Computed values

Crystal, Space group, Method, Remark, Energy of mixing from SrCaPb2TeS3 and SrCaPb2TeSe3 in the Pm structure [meV/atom]
SrCaPb₂TeSe₂S, "Pm, No. 6", HSEsol, doubtful: it includes the strain energy of another functional's geometry, -12.53